Computed values

low-density a-InGaZnO4 model with ρ = 4.75 g·cm⁻³, In atom (bonded to 5 O; 3.33 Å from the defect) at interstitial H (charge +1; as a hydroxyl; nearest metals Zn at 2.4 Å, Ga at 2.5 Å, Ga at 2.6 Å, In at 2.8 Å and In at 3.0 Å) / r²SCAN (remark: not checked against measurements; a learned potential made the glass; includes a lasting rearrangement of the glass; without the cell's charged background, about 0.2 eV higher per unit of positive charge; with the core hole its sign may differ) / initial-state In 1s binding-energy shift (relative to its element's mean in the defect-free film) 0.01 eV / initial-state In 1s binding-energy shift (relative to the same atom without the defect) 0.19 eV